DFT results

monoclinic PbInS3 [C2/m] was studied in r²SCAN+rVV10, where its density of states within about 0.2 eV of the Fermi energy equals 0.081 states/eV per atom. Within WC, hexagonal Ni3Nb [P63/mmc] (remark: doubtful: it includes the strain energy of another functional's geometry) is found to have an enthalpy of formation of -0.31 eV/atom. In experiments on Ni3Nb (δ), the formation enthalpy is -130 kJ/mol.